Computed values

compound & space group & theory & phonon frequency with the largest IR intensity [cm-1] & integrated intensity of the strongest infrared band [km/mol per formula unit] & total integrated infrared absorption intensity per unit volume [km/mol per Å³] & IR intensity ratio I$_{max}$/ΣI [%] & highest zone-centre vibrational wavenumber excluding the longitudinal-optical (LO) shift [cm-1] \\
\hline
CdZn2O3 & Cmc21 & r2SCAN+D3 & 382 & 966 & 41.02 & 30 & 546 \\
KLiLaTaO$_{5}$ & P4/nmm & r2SCAN & 348 & 1855 & 48.94 & 29 & 840 \\
CsYZnS$_{3}$ & Cmcm & PBEsol & 196 & 820 & 12.51 & 42 & 318 \\
delafossite CuScO$_{2}$ & R$\bar{3}$m & r2SCAN+U & 352 & 2117 & 58.78 & 71 & 693 \\
NaAg$_{2}$TaSeS$_{3}$ & Pmn2$_{1}$ & r2SCAN+rVV10 & 409 & 554 & 9.53 & 29 & 432 \\
VB$_{2}$O$_{4}$ & C2/c & r2SCAN+U & 1007 & 1860 & 110.81 & 30 & 1130 \\
AgNO$_{3}$ & P2$_{1}$2$_{1}$2$_{1}$ & r2SCAN+D3 & 1296 & 1381 & 44.71 & 50 & 1406 \\